## In3Zr2Sc (Cmmm), under biaxial strain of -1.2% in the (010) plane
MACE-MPA-0 (machine-learned potential) results
strain energy: 2.577 meV atom⁻¹
average in-plane normal stress (+ tensile, − compressive): -1.571 GPa

## ZnBa2F6 (I4/mmm), biaxially strained by -3% in the (110) plane, cell otherwise fixed
PET-OMAD-S+D3(BJ) (machine-learned potential) results
strain energy: 13.21 meV atom⁻¹
average in-plane normal stress (+ tensile, − compressive): -5.225 GPa

## ordered W0.75Mo0.25O3 (Pmm2), biaxially strained by +1% in the (010) plane, cell otherwise fixed
SevenNet-l3i5 (machine-learned potential) results
strain energy: 3.032 meV atom⁻¹
average in-plane normal stress (+ tensile, − compressive): 3.247 GPa

## Cu3N (Pm-3m), +1.6% biaxial strain in the (110) plane, other dimensions held
r2SCAN results
strain energy: 5.907 meV atom⁻¹
average in-plane normal stress (+ tensile, − compressive): 4.187 GPa

## Ta3NbO10 (P1), +3% uniaxial strain along [100], other dimensions held
r2SCAN results
strain energy: 6.842 meV atom⁻¹
uniaxial stress σ (positive in tension): 6.476 GPa

## Ti2ZnO4 (Fd-3m), under biaxial strain of -1% in the (111) plane
PET-MAD-S 1.6 (machine-learned potential) results
strain energy: 1.520 meV atom⁻¹
average in-plane normal stress (+ tensile, − compressive): -2.241 GPa

## monoclinic HfO2 (P21/c), under biaxial strain of -0.75% in the (001) plane
PET-OMAD-S (machine-learned potential) results
strain energy: 1.713 meV atom⁻¹
average in-plane normal stress (+ tensile, − compressive): -3.242 GPa

## MnY2S4 (Fd-3m), under uniaxial strain of +3% in the [001] direction
PET-OMat-S (machine-learned potential) results
strain energy: 3.701 meV atom⁻¹
uniaxial stress σ (positive in tension): 1.771 GPa

## Mo5Nb2 (I4/mmm), under uniaxial strain of +1.6% in the [110] direction, other dimensions fixed
SevenNet-l3i5 (machine-learned potential) results
strain energy: 3.386 meV atom⁻¹
uniaxial stress σ (positive in tension): 4.020 GPa

## Al6Cu3Co (P3m1), under uniaxial strain of -0.5% in the [1-100] direction
EAM (force field) results
strain energy: 0.025 meV atom⁻¹
uniaxial stress σ (positive in tension): -0.121 GPa

## In4AlP4Sb (Imm2), +3% biaxial strain in the (001) plane, other dimensions held
LAK results
strain energy: 19.15 meV atom⁻¹
average in-plane normal stress (+ tensile, − compressive): 3.689 GPa

## Al3Ga4P3Sb4 (R3m), biaxially strained by +1.6% in the (0001) plane, cell otherwise fixed
PBEsol results
strain energy: 5.517 meV atom⁻¹
average in-plane normal stress (+ tensile, − compressive): 2.220 GPa

## IrBa2O4 (I4/mmm), under biaxial strain of +2% in the (001) plane
PET-OMat-S (machine-learned potential) results
strain energy: 7.908 meV atom⁻¹
average in-plane normal stress (+ tensile, − compressive): 3.707 GPa

## Zn4Ru2Y3 (C2/m), under biaxial strain of +2% in the (001) plane
PET-OMat-S (machine-learned potential) results
strain energy: 5.705 meV atom⁻¹
average in-plane normal stress (+ tensile, − compressive): 2.336 GPa

## Ge6S3Se2Te (Cm), under biaxial strain of +1.2% in the (001) plane
PET-OMAD-S (machine-learned potential) results
strain energy: 1.746 meV atom⁻¹
average in-plane normal stress (+ tensile, − compressive): 1.077 GPa

## ordered In0.5Al0.5Sb (R3m), under biaxial strain of +2% in the (0001) plane
PBEsol results
strain energy: 7.649 meV atom⁻¹
average in-plane normal stress (+ tensile, − compressive): 1.872 GPa

## Ag3Au2 (Immm), +1.8% shear deformation between [010] and [100]
EAM (force field) results
strain energy: 0.848 meV atom⁻¹
σ_shear: 0.900 GPa

## Ge2SiN4 (I-42d), -2% uniaxial strain along [001]
PET-OMAD-S (machine-learned potential) results
strain energy: 2.506 meV atom⁻¹
uniaxial stress σ (positive in tension): -3.590 GPa

## ordered Si0.5Ge0.4Sn0.1 (Imm2), under uniaxial strain of +1.2% in the [001] direction
r2SCAN results
strain energy: 1.068 meV atom⁻¹
uniaxial stress σ (positive in tension): 1.347 GPa

## PbGeSi (P-3m1), under biaxial strain of -2.4% in the (0001) plane
HSE06 results
remark: doubtful
strain energy: 6.644 meV atom⁻¹

## MnTiF6 (P-1), -3% biaxial strain in the (010) plane, other dimensions held
PET-OMat-S (machine-learned potential) results
strain energy: 4.999 meV atom⁻¹
average in-plane normal stress (+ tensile, − compressive): -1.898 GPa

## perovskite InBiO3 (Pna21), under uniaxial strain of +1.6% in the [010] direction
PBEsol results
strain energy: 1.263 meV atom⁻¹
uniaxial stress σ (positive in tension): 1.960 GPa

## CuPtSr2 (P63/mmc), under biaxial strain of +3% in the (0001) plane
CHGNet 0.3.0 (machine-learned potential) results
strain energy: 12.71 meV atom⁻¹
average in-plane normal stress (+ tensile, − compressive): 2.151 GPa

## α-MoNiO4 (C2/m), under biaxial strain of +1.6% in the (001) plane
MACE-MPA-0 (machine-learned potential) results
strain energy: 3.156 meV atom⁻¹
average in-plane normal stress (+ tensile, − compressive): 2.394 GPa

## GaIn5P4Sb2 (Pmm2), under biaxial strain of +0.8% in the (010) plane
PBEsol results
strain energy: 1.006 meV atom⁻¹
average in-plane normal stress (+ tensile, − compressive): 0.790 GPa

## Hf4MoSi3 (I4/mcm), +1.6% biaxial strain in the (110) plane
SevenNet-0 (machine-learned potential) results
strain energy: 5.980 meV atom⁻¹
average in-plane normal stress (+ tensile, − compressive): 3.470 GPa

## Ta5Nb (P-3m1), -0.75% uniaxial strain along [0001]
SevenNet-l3i5 (machine-learned potential) results
strain energy: 0.106 meV atom⁻¹
uniaxial stress σ (positive in tension): -0.250 GPa

## InAl11O17 (P63/mmc), +2% biaxial strain in the (10-10) plane, other dimensions held
PET-OMat-S (machine-learned potential) results
strain energy: 9.164 meV atom⁻¹
average in-plane normal stress (+ tensile, − compressive): 6.411 GPa

## CdHg3STe3 (Amm2), +2% biaxial strain in the (001) plane
r2SCAN results
strain energy: 2.703 meV atom⁻¹
average in-plane normal stress (+ tensile, − compressive): 0.671 GPa

## Sn2PbBaO6 (Amm2), under biaxial strain of -0.5% in the (001) plane
PET-OMat-S (machine-learned potential) results
strain energy: 0.516 meV atom⁻¹
average in-plane normal stress (+ tensile, − compressive): -1.156 GPa

## ordered Ba2Sn0.75Ge0.25P2 (P1), biaxially strained by -2.4% in the (001) plane, cell otherwise fixed
PET-OMat-S (machine-learned potential) results
strain energy: 9.797 meV atom⁻¹
average in-plane normal stress (+ tensile, − compressive): -2.187 GPa

## FeSc4 (I4/m), under uniaxial strain of +3% in the [001] direction, other dimensions fixed
PET-OMat-S (machine-learned potential) results
strain energy: 6.808 meV atom⁻¹
uniaxial stress σ (positive in tension): 3.424 GPa